Calculated properties

Calculations on NiMn2O4Br (P4/nmm) with DFT (PBE) yield a net magnetic moment of 0.88 μB/atom. With DFT (PBE), we obtain for EuCo2Os2B4 (P-4) a net magnetic moment of 0.00 μB/atom. With r2SCAN+rVV10, we obtain for Bi (I41/amd, No. 141) a net magnetic moment of 0.00 μB/atom. Calculations on Bi2PbBa (P4/mmm, No. 123) with r2SCAN+rVV10 yield a net magnetic moment of 0.00 μB/atom. With DFT (r2SCAN), we obtain for BeSc6SbP (P-6, No. 174) a net magnetic moment of 0.67 μB/atom. Calculations on ThMnFe (Imma) with DFT (r2SCAN) yield a net magnetic moment of 0.00 μB/atom. With DFT (PBE), we obtain for HfPbO3 (R-3, No. 148) a net magnetic moment of 0.00 μB/atom. With rev-vdW-DF2, we obtain for MgO2H2 (Cmc21, No. 36) a net magnetic moment of 0.00 μB/atom. Calculations on VCoKO4 (R-3, No. 148) with r2SCAN+U+rVV10 yield a net magnetic moment of 0.00 μB/atom. With r2SCAN+rVV10, we obtain for Bi4Cd2Ba2Na (Cmce, No. 64) a net magnetic moment of 0.00 μB/atom. Calculations on Ag2PtRb2Cs2 (I212121, No. 24) with DFT (r2SCAN) yield a net magnetic moment of 0.00 μB/atom. With r2SCAN+rVV10, we obtain for LiUF6 (R-3) a net magnetic moment of 0.12 μB/atom.